{"compound": "zinc-blende SiC", "system": "La-on-Si substitution (LaSi)", "method": "r²SCAN with HSE06 band edges", "remark": "a further charge may be stable; this method missed its lab check", "lowest stable charge [e]": -1}
{"compound": "rutile MgF2", "system": "Zn interstitial defect (Zn_i)", "method": "DD-RSH-CAM", "remark": "a further charge may be stable; a lower state may be missing; this method missed its lab check", "lowest stable charge [e]": 0.00}
{"compound": "InAl7N8", "space_group": "Cm", "system": "Sb on In's site, an ordered alloy", "method": "hybrid DFT (HSE06)", "remark": "a charge may not be stable", "lowest stable charge [e]": -1}
{"compound": "2H-WSe2", "space_group": "P63/mmc", "system": "Sb on W's site", "method": "DD-RSH-CAM", "remark": "a charge may not be stable; this method missed its lab check", "lowest stable charge [e]": -2}